Computed values

CoCl$_2$(10$\bar{1}$4) with a single extra CoCl$_2$ formula unit, reaction CoH* + Cl* + H2(g) → CoH2* + HCl(g) at the added Co atom (originally bonded to 4 Cl), A = 1.49 nm² per surface cell by HSE06-D3(BJ)//r²SCAN+rVV10 (remark: not checked against measurements; a state may be metastable; another spin state is close in energy) → reaction energy ΔE for taking up the ligand 2.55 eV
bare rutile TiO2(110), reaction Ti* + Hdmae(g) → Ti(dmae)* + H* (on O) (dmae = 2-dimethylaminoethoxide) at a top Ti atom (originally bonded to 5 O), 1.15 nm² cell by rev-vdW-DF2//r²SCAN+rVV10 (remark: not checked against measurements; sensitive to the slab's thickness) → reaction energy ΔE for taking up the ligand -1.93 eV
β-ZrF$_4$(100) decorated with a single ZrF$_4$ unit, reaction Zr(OCH3)3* + F* + Si(CH3)3(OCH3)(g) → Zr(OCH3)4* + SiF(CH3)3(g) at the added Zr atom (originally bonded to 6 F), A = 1.54 nm² per surface cell by ωB97M-V//r²SCAN+rVV10 (remark: not checked against measurements) → reaction energy ΔE for taking up the ligand -0.26 eV
(110) surface of MgF$_2$, reaction Mg* + NMe3(g) → Mg(NMe3)* at a top Mg atom (originally bonded to 5 F), A = 1.58 nm² per surface cell by RPBE//r²SCAN+rVV10 (remark: not checked against measurements) → reaction energy ΔE for taking up the ligand -0.29 eV
AlN(0001) with three F for every four top Al atoms, reaction Al* + F* + C2H6(g) → Al(C2H5)* + HF(g) at a top Al atom (originally bonded to 3 N and 3 F), A = 1.33 nm² per surface cell by rev-vdW-DF2//r²SCAN+rVV10 (remark: not checked against measurements; the polar slab has an unscreened field) → reaction energy ΔE for taking up the ligand 1.82 eV
six-coordinate site of α-AlF$_3$(01$\bar{1}$2), reaction Al* + F* + CF3COOH(g) → Al(CF3COO)* + HF(g) at a top Al atom (originally bonded to 6 F), A = 1.92 nm² per surface cell by RPBE//r²SCAN+rVV10 (remark: not checked against measurements) → reaction energy ΔE for taking up the ligand -0.37 eV
F-covered bixbyite Y$_2$O$_3$(111) with 3.1 F atoms per nm², reaction YI* + F* + SiI4(g) → YI2* + SiFI3(g) at a top Y atom (originally bonded to 3 O and 3 F), A = 1.94 nm² per surface cell by ωB97M-V//r²SCAN+rVV10 (remark: not checked against measurements; a state may be metastable) → reaction energy ΔE for taking up the ligand -0.34 eV
GaF3(01-12) at its fivefold site, reaction Ga(NH2)* + F* + NH3(g) → Ga(NH2)2* + HF(g) at a top Ga atom (originally bonded to 5 F), 2.01 nm² cell by rev-vdW-DF2//r²SCAN+rVV10 (remark: not checked against measurements; a state may be metastable) → reaction energy ΔE for taking up the ligand 0.07 eV